Crystal, Space group, Method, Enthalpy of mixing ΔH_mix from the I-42d end members In2SnS and In2GeS [meV per atom]
ordered In2Sn0.5Ge0.5S, I-4, OFR2, 7.291